Simulation summary

| Formula | Space group | Method | Remark | Enthalpy of formation [eV atom⁻¹] |
|---|---|---|---|---|
| ordered Zn0.125Cd0.875S | Cm | DFT-PBEsol | - | -0.63 |
| TiNb3C2Ge2 | P3m1 | DFT-PBEsol | - | -0.70 |
| Sn2PtNi3La4 | Cm | DFT-PBEsol | - | -0.68 |
| Sn4AgSe5 | I4/m | BLYP | doubtful: it includes the strain energy of another functional's geometry | -0.29 |
| AlRu2Ce2 | Cmce | MACE-MPA-0 (machine-learned potential) | - | -0.51 |
| Mg2SiSe4 | Fd-3m | DFT (r2SCAN) | - | -0.94 |
| Ni2Pt4Co3 | C2/m | DFT (r2SCAN) | - | -0.13 |
| CdSnBeSe3 | P21/m | DFT-PBEsol | - | -0.45 |
| CdZnMg2S3Se | P4/mmm | rMS-RPBEl | - | -0.82 |
| In5Ga2Sb7 | F222 | DFT-PBEsol | - | 0.00 |
| AgRbI2 | I-4m2 | hybrid DFT (HSE06) | - | -1.08 |
| AgTeI | C2/m | PET-OMat-S (machine-learned potential) | - | -0.23 |